We ran HSE06 on an O vacancy with added H near the interface of amorphous Al2O3 on amorphous SiO2 (0.5 Å into the amorphous SiO2 from interface 1) (remark: one site in one model; includes a wider rearrangement of the stack; an unsure charge correction; this method missed its lab check) and found that its (+1/-1) charge transition level above the VBM of amorphous Al2O3 is 4.22 eV. We ran HSE06 on N interstitial near the amorphous Al2O3/amorphous InGa3Zn2O8 interface (0.7 Å into the amorphous InGa3Zn2O8 from interface 2, bonded to 1 In + 2 O at charge +3, bonded to 1 Ga + 1 O + 2 Zn at charge -1) (remark: one site in one model; the glass itself may hold the carrier; includes a wider rearrangement of the stack; this method missed its lab check) and found that its (+1/0) charge transition level above the VBM of amorphous Al2O3 is 1.97 eV and its E_c − E(+1/0), amorphous Al2O3 is 3.46 eV. We ran HSE06 on a near-interface arsenic vacancy in the Al2O3/In-terminated InAs(001) stack (2.0 Å deep in InAs, measured from interface 1 (upper cation-terminated (001) face of InAs against Al2O3), 4 In neighbours) (remark: one site in one model; one charge is only metastable; includes a wider rearrangement of the stack; the defect moves or rebonds away from this site; not converged with the cell's size; this method missed its lab check) and found that its (-1/-3) charge transition level above the VBM of amorphous Al2O3 is 3.84 eV and its E_c − E(-1/-3), amorphous Al2O3 is 1.59 eV. When an As vacancy near the As-terminated GaAs(001)/Al2O3 interface (9.4 Å into the GaAs from interface 1, the upper As-terminated (001) face of GaAs against Al2O3, at a site bonded to 4 Ga) is calculated with HSE06 (remark: one site in one model; a metastable level; this method missed its lab check), the (+1/0) charge transition level above the VBM of amorphous Al2O3 is 4.67 eV, the E_c − E(+1/0), amorphous Al2O3 is 0.76 eV, the Fermi level position above the GaAs VBM where the stable charge state changes between 0 and -1 is 0.65 eV, the E_c − E(0/-1), GaAs is 0.60 eV, the (0/-1) charge transition level above the VBM of amorphous Al2O3 is 4.57 eV and the E_c − E(0/-1), amorphous Al2O3 is 0.87 eV. We ran HSE06 on interstitial O near the interface of Al2O3 on Ge(001) (0.1 Å into the amorphous Al2O3 from interface 2, the lower (001) face of Ge against Al2O3, bonded to 1 Al + 2 Ge at charge 0, bonded to 2 Ge at charge -2) (remark: one site in one model; one charge is only metastable; includes a wider rearrangement of the stack; its rebonding leaves an atom further out short of a bond; the defect moves or rebonds away from this site; not converged with the cell's size; this method missed its lab check) and found that its (0/-2) charge transition level above the VBM of amorphous Al2O3 is 3.43 eV and its E_c − E(0/-2), amorphous Al2O3 is 2.01 eV.